{"formula": "Ge_Zr in a-Zr41Si11N48", "case": "averaged over sites", "xc": "DFT (r2SCAN)", "remark": "not checked against measurements; a learned potential made the glass; some hops differ from the host atom's; sites were chosen for an easy hop of the host's atom", "defect-pair binding energy with a neighbouring V_Zr (positive: attractive, negative: repulsive) [eV]": 0.45}